Within DFT (PBEsol), Sb2Te2SeS (space group P-1) is found to have a mean distance from S to its 3 nearest neighbours of 2.672 Å. MnPtS4 (space group P2/m, #10) was studied in r2SCAN+rVV10, where its mean distance from S to its 3 nearest neighbours equals 2.371 Å. Within r2SCAN+D3(BJ), ZrSn2S2Se4 (space group Cm, #8) is found to have a mean distance from S to its 3 nearest neighbours of 2.594 Å. Within HSE06 hybrid DFT, Rb4Cd4O2SeS3 (space group P1, #1) is found to have a mean distance from S to its 3 nearest neighbours of 2.612 Å. ordered Ta2CSe1.5S0.5 (space group Pm, #6) was studied in r2SCAN+D3(BJ), where its mean distance from S to its 3 nearest neighbours equals 2.483 Å and its mean distance from Se to its 3 nearest neighbours equals 2.606 Å. Mo4S3Te5 (space group Cm) was studied in r2SCAN+rVV10, where its mean distance from S to its 3 nearest neighbours equals 2.433 Å. PbCd3Se3S (space group Cm, #8) was studied in r2SCAN meta-GGA, where its mean distance from S to its 3 nearest neighbours equals 2.637 Å and its mean distance from Se to its 3 nearest neighbours equals 2.665 Å. Within r2SCAN+D3(BJ), Pt5PdTe9S3 (space group Cm, #8) is found to have a mean distance from S to its 3 nearest neighbours of 2.478 Å and a mean distance from Te to its 3 nearest neighbours of 2.666 Å. ordered HfSe0.25S0.75Te (space group Cm, #8) was studied in r2SCAN+D3(BJ), where its mean distance from S to its 3 nearest neighbours equals 2.545 Å and its mean distance from Se to its 3 nearest neighbours equals 2.672 Å. Within HSE06+D3, As4SeS3Br4 (space group Cm, #8) is found to have a mean distance from S to its 3 nearest neighbours of 2.487 Å and a mean distance from Se to its 3 nearest neighbours of 2.575 Å. La10N2O4Se7S (space group Cm) was studied in r2SCAN meta-GGA, where its mean distance from S to its 3 nearest neighbours equals 2.884 Å and its mean distance from Se to its 3 nearest neighbours equals 3.076 Å.